Computed values

* GeSeTe (I212121): evGW0@PBEsol median optical transition energy E_med 4.345 eV
* 2H-NbS2 (P63/mmc), Ge substituting for Nb, 1 in 8: HSE06+D3(BJ) substitutional energy 4.65 eV
* Co10Ta3V3 (#44): r²SCAN mean atomic volume 12.0 Å^3/atom
* VAlF5 (Immm): GGA-PBEsol E_form -3.01 eV per atom
* CuHfPdSi2 (#119), (100) facet, 3.8 Å film: r²SCAN ⟨dNN⟩ 2.408 Å, film thickness (nucleus to nucleus) 2.256 Å, minimum interatomic distance 2.325 Å
* AlGa4P3Sb2 (#8), germanium substituting for gallium (site 2 of 4), 1 in 12: HSE (remark: doubtful: it includes the strain energy of another functional's geometry) substitutional energy 1.69 eV
* CaMg5ZnCu (Imm2): r²SCAN mean atomic volume 22.1 Å^3/atom
* In3Al2P5 (C2), (100) surface, 9.0 Å film: GGA-PBEsol ionisation energy 4.73 eV
* AgAsAuO4P (#6): rev-vdW-DF2 mean atomic volume 15.7 Å^3/atom
* CoCuP2Sr2 (#187), neutral phosphorus antisite on the copper site, 24-atom cell: TM density of states within about 0.4 eV of the Fermi energy 0.519 states/eV per atom, spin polarization P close to the Fermi level -38.09 %, largest local spin magnetic moment μ_spin 0.986 μB
* CsKSiH6 (F-43m): GGA-PBEsol C44 9.04 GPa, Poisson's ratio (Hill) 0.287, polycrystalline longitudinal sound velocity 3.475 km/s, speed of sound (shear waves, polycrystal) 1.898 km/s, ΘD (elastic) 257.2 K
* Co8MoNbW2 (#115): PBEsol+DMFT largest persistent d-electron local moment in the paramagnet 0.361 μB, highest instantaneous on-site magnetic moment of the d electrons 1.794 μB